{"compound": "F/Ge(110) at a coverage of one F on every top-layer Ge atom", "system": "etch step (*Ge)(*GeF)GeF2 + HF(g) → (*GeF)GeF3 + *GeH (HF breaking the Ge-Ge back bond; once the site has reacted with 1 F2), 1.36 nm² cell", "method": "rev-vdW-DF2//r2SCAN+rVV10", "remark": "not checked against measurements", "ΔE_ads prior to reaction (< 0 when bound) [eV]": -0.38, "E(product) − E(separated reactants) [eV]": -0.32, "energy of reaction from isolated reactants to product at the most favorable site sampled [eV]": -0.55}
{"compound": "fluorinated m-ZrO₂(-111) with 18.0 F/nm²", "system": "ligand transfer F* + SOCl2 → Cl* + SOFCl, which hands Cl to a top Zr atom (originally bonded to 5 F and 3 O), 1.33 nm² cell", "method": "rev-vdW-DF2//r2SCAN+rVV10", "remark": "not checked against measurements; the starting site has a lower form; the surface is metastable, as it has a lower form", "ΔE_ads before reaction (negative if bound) [eV]": -0.53}